Simulation summary

| compound | symmetry | method | remark | calculated electronic band gap [eV] |
|---|---|---|---|---|
| Al2AsBi | P-4m2 | PBE0 | doubtful: the k-mesh, or the interpolation on it, may be too coarse | 1.37 |